When the point defect V_Ge⁰ in chalcopyrite zinc germanium arsenide (32-atom cell, from the pure elements) is calculated with PBE, the E_form is 2.93 eV.
When the point defect W_Bi in maslovite (BiPtTe) (25% W) is calculated with LDA, the density of states within about 0.4 eV of the Fermi energy is 0.652 states/eV per atom.
We ran PBE+D3(BJ) on In2Ga2TeS3 [R3m] and found that its formation energy from the elements is -0.46 eV atom⁻¹.
We ran PBE+D3 on an ultrathin sheet of 4H-tin disulfide [P6_3mc] (2 layers) and found that its VBM depth below vacuum is 7.03 eV. Measurements on SnS2 (P-3m1) find an ionisation energy of 6.54 eV.
We ran PBE+D3 on an ultrathin sheet of SrPSe3 and found that its electron affinity is 3.95 eV.
We ran PBE on the CaKCO3F (11-20) surface [P-6m2] (12.9 Å film) and found that its γ_surf is 0.42 J m⁻².
When the (1 1 0) surface of Au-In-Sn compound AuInSn2 [P4/mmm] (9.7 Å film) is calculated with PBEsol, the mean nearest-neighbour (NN) spacing is 2.987 Å, the z_max − z_min of the slab's atomic positions is 7.392 Å and the shortest interatomic contact is 2.875 Å.
We ran PW91 on the point defect V_Zn⁰ (site 1 of 4) in magnesium zinc oxide (Mg3Zn4O7) [R3m] (42-atom cell, from the pure elements) (remark: doubtful: it includes the strain energy of another functional's geometry) and found that its E_form is 6.00 eV.